Simulation summary

Q: What does r²SCAN-D4//PBE0-D3(BJ) give for the gas-phase reaction InMe2(acac) → InMe2 + acac (acac: acetylacetonato) (remark: not checked against measurements)?
A: The bond strength as the dissociation enthalpy at T = 298 K is 388.8 kJ/mol.

Q: What does r²SCAN on HSE06 geometries give for an interstitial boron atom in quartz (silica) (P3₂21, #154) (charge +2, spin 1/2, about C1 symmetry, nucleus: O with 2 Si at 1.59 to 1.63 Å, 2.67 Å from the atom with the most spin) (remark: this charge is never the stable one)?
A: The ¹⁷O quadrupolar coupling constant C_Q is -5.06 MHz and the site spin magnetisation (Voronoi-cell integration) is 0.060 electrons.

Q: What does r²SCAN with HSE06 band edges give for interstitial Ti in β-Si3N4 (P63/m) (with the pure elements as reservoirs) (remark: a lower state may be missing; not checked against measurements)?
A: The formation energy ΔE_f with the Fermi level at the center of the bandgap is 2.57 eV and the preferred defect charge q with the electron chemical potential at mid-gap is 1 e.

Task: estimate the CCSD(T)//PBE0-D3(BJ) result for the gas-phase reaction Al(CH3CH(CH2)CH3)2F → Al(CH3CH(CH2)CH3)F + CH3CH(CH2)CH3 (remark: not checked against measurements).
Answer: ΔH_rxn at 298 K 329.4 kJ/mol

Q: What does LAK ΔSCF on r²SCAN geometries give for an O atom (neighbours Ga at 1.87 Å (which has 4 O), Ga at 1.89 Å (4 O), Zn at 2.10 Å (4 O); 2.52 Å from the defect) at an O vacancy holding one H (charge -1; as H on metal; the missing O was bonded to 2 Ga and 1 Zn; nearest metals Zn at 1.2 Å, Ga at 1.8 Å, Ga at 2.2 Å, Zn at 3.1 Å and Zn at 3.6 Å) in a-In–Ga–Zn–O with cation ratio In:Ga:Zn = 1:3:2 (remark: not checked against measurements; a learned potential made the glass; metals trap two of the electrons, and in HSE06 such forms are almost never as stable as charge +1; includes a lasting rearrangement of the glass; without the cell's charged background, about 0.2 eV higher per unit of positive charge)?
A: The O 1s chemical shift in binding energy, referenced to the average of all O sites in the defect-free film is 0.19 eV.

Q: What does DFT-r2SCAN give for an O atom (bonded to 3 Zn; 3.23 Å from the defect) at interstitial H (charge -1; as H on metal; nearest metals Ga at 1.6 Å, Zn at 1.9 Å, Zn at 2.6 Å, Ga at 2.7 Å and Ga at 3.1 Å) in amorphous In-Ga-Zn oxide (In:Ga:Zn = 1:3:6) (remark: not checked against measurements; a learned potential made the glass; usually not the lowest form at this charge; without the cell's charged background, about 0.2 eV higher per unit of positive charge; with the core hole its sign may differ)?
A: The O 1s binding energy shift in the initial-state approximation, relative to the O mean in the pristine film is -0.48 eV and the defect-induced initial-state shift in the O 1s binding energy of the same atom is 0.01 eV.

Task: estimate the r²SCAN+rVV10 result for SiCl4 adsorbed on GaN(0001), with NH2 on three in four of the top Ga atoms and NH3 on the rest (coverage 0.95 per nm², intact) (remark: the slab has an unscreened polarization field; at best metastable, as a reacted form is lower in r2SCAN+rVV10).
Answer: closest nonbonded contact between adsorbate Cl and surface H 2.94 angstrom and largest change in silicon-chlorine bond length on adsorption 0.006 angstrom

Q: What does RPBE on r²SCAN geometries give for substitutional In solute on the Rh site at a coherent (111) twin boundary in rhodium (Fm-3m, #225) (remark: not checked against measurements)?
A: The E_seg at the site nearest the fault plane, negative for binding is -0.051 eV and the E_seg at the most stable site near the fault, negative for binding is -0.042 eV.

Q: What does HSE06-D3(BJ)//r²SCAN+rVV10 give for the etch step *Zr + *OH + HCl(g) → *Zr-Cl + H2O(g) (HCl turning OH into H2O) on hydroxylated monoclinic ZrO2(-111), with 2.3 terminal OH, 2.3 bridging OH and 2.3 H2O per nm² (cell area 1.33 nm²) (remark: not checked against measurements)?
A: The net energy change from isolated reactants to isolated products is -0.55 eV, the reaction energy ΔE at the most favourable site found (isolated reactants to isolated products) is -0.61 eV, the E(adsorbed products) − E(separated reactants) is -1.64 eV and the desorption energy of the gas-phase product is 1.09 eV.

Task: estimate the scalar-relativistic r²SCAN result for the chromium–cesium neutral-atom pair in isolation (lowest electronic state identified).
Answer: energy of the second-lowest electron configuration found relative to the lowest at r = 0.4 Å 0.76 eV, energy of the second-lowest electron configuration found relative to the lowest at r = 1 Å 0.36 eV, energy of the second-lowest electron configuration found relative to the lowest at r = 1.1 Å 0.16 eV, energy of the second-lowest electron configuration found relative to the lowest at r = 1.2 Å 0.03 eV, energy of the second-lowest electron configuration found relative to the lowest at r = 1.3 Å 0.14 eV and energy of the second-lowest electron configuration found relative to the lowest at r = 1.4 Å 0.04 eV

Q: What does optB88-vdW//rev-vdW-DF2 give for the reaction MoH2Cp2* → MoH2(cyclo[CCHCHCHCH])(Cp)* + H* on Mo(110) precovered with 4.6 H per nm² (1.75 nm² cell) (remark: the same calculation in rev-vdW-DF2 missed its lab check on clean surfaces' barriers)?
A: The E_TS − E_IS, with the adsorbed reactant as initial state is 1.02 eV and the transition-state level on the energy profile, with the gas-phase reactant as zero is -3.28 eV.

Q: What does r²SCAN+rVV10 give for a surface O atom (bonded to 2 Hf, and to Hf of the adsorbate; 0.1 Å below the adsorbate-free surface's top heavy atom) beside reacted Hf(NMe2)4 (turned into C8H25HfN4 (with H from the slab, on Hf and O)) on hydroxylated m-HfO₂(001) slab with 7.6 bridge-bonded OH per nm² of surface (adsorbate coverage of 0.95 per nm²) (remark: other products may be lower)?
A: The shortest O–Hf bond is 2.08 angstrom, the max. O-Hf bond distance is 2.09 angstrom and the interatomic distance of the O-Hf bond (substrate to adsorbate) is 2.14 angstrom.

Q: What does DFT-r2SCAN give for an interstitial cobalt atom in rutile (titanium dioxide) (remark: a lower state may be missing)?
A: The number of unpaired electrons in the +4 charge state is 1, the number of unpaired electrons in the +3 charge state is 0.0, the number of unpaired electrons in the +2 charge state is 1, the number of unpaired electrons in the +1 charge state is 2, the m_loc(Co), q = +4, PAW-sphere projection is 0.76 μ_B and the m_loc(Co), q = +2, PAW-sphere projection is 0.97 μ_B.

Task: estimate the DFT (LDA) result for polar orthorhombic (Pca21) Hf₀.₅Zr₀.₅O₂ with Ca on 3.12% of the cation sites and compensating vacancies on 1.56% of the O sites (in-plane cell vectors of the polar phase's (111) plane scaled by -1% biaxial strain, own orientation of lowest energy, one special quasi-random Zr₁₆Hf₁₅CaO₆₃ cell) (remark: not checked against measurements).
Answer: shortest pseudocubic lattice parameter 4.989 angstrom, intermediate pseudocubic lattice parameter 5.019 angstrom and longest edge of the pseudocubic cell 5.175 angstrom

Task: estimate the PBEsol (partly with r²SCAN force constants) + T-matrix and Boltzmann transport result for a fluorine atom occupying an oxygen lattice site in cassiterite (tin dioxide) ([defect] = 1×10²⁰ cm⁻³, q = +1, ignoring scattering from mobile carriers) (remark: the same calculation in r2SCAN missed its lab check on dopants that give free carriers; the defect's scattering is probably a little low).
Answer: average inverse relaxation time for phonon-defect scattering at 1.5 THz (force-constant change ΔK only) 0.24 ns⁻¹, average inverse relaxation time for phonon-defect scattering at 2 THz (force-constant change ΔK only) 1.1 ns⁻¹, average inverse relaxation time for phonon-defect scattering at 3 THz (force-constant change ΔK only) 16 ns⁻¹, average inverse relaxation time for phonon-defect scattering at 4 THz (force-constant change ΔK only) 11 ns⁻¹, average inverse relaxation time for phonon-defect scattering at 6 THz (force-constant change ΔK only) 31 ns⁻¹ and average inverse relaxation time for phonon-defect scattering at 8 THz (force-constant change ΔK only) 29 ns⁻¹

Q: What does B2GP-PLYP-D3(BJ)//ωB97X-D3(BJ) give for the gas-phase ion-pair formation e⁻ + SeMe(SMe) → SeMe⁺ + SMe⁻ + e⁻ (remark: not checked against measurements)?
A: The thermodynamic energy threshold E_thr at 0 K is 9.42 eV.

Q: What does r²SCAN+rVV10//rev-vdW-DF2 give for H elimination from cyclo[C(CH₂)CHCHCHCH]* to give cyclo[C(CH)CHCHCHCH]* + H* on the Si-terminated (011) face of PtSi (b < a < c) (remark: the same calculation in rev-vdW-DF2 missed its lab check)?
A: The E_TS − E_IS, with the adsorbed reactant as initial state is 2.15 eV and the transition-state level on the energy profile, with the gas-phase reactant as zero is -1.14 eV.

Q: What does PBE0-D3(BJ)/SMD//B3LYP-D4 give for the aqueous Si(OH)F₂-OSiH₃ + H₂O₂ reaction (Si–O cleaved, etchant O–O bond preserved, SiO₂ cluster model) (with 3 extra explicit water molecules and 1 M etchant, via an associative route) (remark: this method missed its lab check)?
A: The G(product complex) − G(separated reactants) at 25 °C is 48.1 kJ/mol.

Task: estimate the DFT-r2SCAN result for a germanium vacancy complexed with an interstitial fluorine atom in germanium (spin-polarized, total moment 1 μB at charge state 0 and 2 μB at charge state -1) (remark: the spin is unsure; depends on the cell's size; such barriers missed their lab check, and real ones can be far lower).
Answer: E_b (Marcus), electron capture, q = 0 0.31 eV

Task: estimate the HSE06 (partly with r²SCAN force constants) + T-matrix result for a germanium atom occupying a beryllium lattice site in wurtzite beryllium oxide (charge state +2) (remark: not checked against measurements; the defect's scattering is probably a little low; a weak resonance can come from the cell's size).
Answer: resonant frequency of phonon–defect scattering 5.3 THz

Task: estimate the transition-state theory on ωB97M-V//PBE0-D3(BJ) result for the gas-phase reaction Hf(OMe)3(OiPr) → HfH(OMe)3 + Me2CO (remark: not checked against measurements; the saddle lies below the separated products).
Answer: log10 of the high-pressure-limit unimolecular rate constant k∞ in s⁻¹ at 200 °C -7.0, log10 of the high-pressure-limit unimolecular rate constant k∞ in s⁻¹ at 300 °C -3.4 and log10 of the high-pressure-limit unimolecular rate constant k∞ in s⁻¹ at 400 °C -0.9

Q: What does rev-vdW-DF2 give for a layer of adsorbed Br atoms on Si/Ti-terminated C54 TiSi₂(131) (lattice parameters a < b < c) (supercell area of 1.11 nm²) (remark: not checked against measurements)?
A: The E_f per adsorbate at 8.1 nm⁻² (average, referenced to Br₂(g)) is -1.83 eV and the E_f per adsorbate at 9.0 nm⁻² (average, referenced to Br₂(g)) is -1.65 eV.

Task: estimate the RPBE on r²SCAN+rVV10 geometries result for the Ru/o-Hf₀.₅Zr₀.₅O₂/Ru stack in short circuit ((111)-oriented Pca2_1 film, (0001)-oriented metal) (6 cation planes thick, ordered alloy, hcp Ru strained to fit the film, abrupt single-domain model, polarization counted from cubic fluorite, with 1/2 O added and 1/2 H added for each outermost cation at its top interface, polarized away from the top interface) (remark: not checked against measurements; includes any change in the interface's reconstruction).
Answer: energy change from the stoichiometric interface (relative to O2 and H2 at 0 K, uncorrected) -2.09 eV per OH added

Task: estimate the HISS result for the zirconium vacancy in ordered Hf₀.₅Zr₀.₅O₂ (Pc, #7) (spin-polarized, total moment 0 μB at charge state 0 and 1 μB at charge state -1) (remark: the same atoms are lower as another defect; a lower electronic state was found; one vibration describes it poorly; the host also self-traps holes; such barriers missed their lab check, and real ones can be far lower).
Answer: classical activation energy for hole capture at charge -1, from the CC diagram 0.44 eV